Simulation summary

- tungsten (space group Im-3m, #229), ordered alloy with gold at a site fraction x = 1/16 on the tungsten sublattice, charge-neutral W15Au cell with Pm-3m symmetry, uniaxial tensile loading along [100], all other stress components relaxed to zero: r2SCAN lateral strain normal to both the tensile axis and [010] at 15% elongation -5.1 %, lateral strain normal to both the tensile axis and [010] at 16.3% elongation -5.6 %, lateral strain normal to both the tensile axis and [010] at 17.5% elongation -6.0 %, lateral strain normal to both the tensile axis and [010] at 18.1% elongation -6.3 %, lateral strain normal to both the tensile axis and [010] at 18.8% elongation -6.7 %, lateral strain normal to both the tensile axis and [010] at 20% elongation -7.3 %
- ruthenium (space group P6_3/mmc, #194), ordered alloy with nickel at a site fraction x = 1/16 on the ruthenium sublattice, Ru15Ni (P-6m2), uncharged cell, stretched in the [0001] direction with all other strains free to relax: r2SCAN (remark: run without spin, though a magnetic state lies lower at the highest stress) lateral strain normal to both the tensile axis and [2-1-10] at 1% elongation -0.2 %, lateral strain normal to both the tensile axis and [2-1-10] at 2.5% elongation -0.6 %, lateral strain normal to both the tensile axis and [2-1-10] at 5% elongation -1.0 %, lateral strain normal to both the tensile axis and [2-1-10] at 7.5% elongation -1.4 %, lateral strain normal to both the tensile axis and [2-1-10] at 8.8% elongation -1.6 %, lateral strain normal to both the tensile axis and [2-1-10] at 10% elongation -1.9 %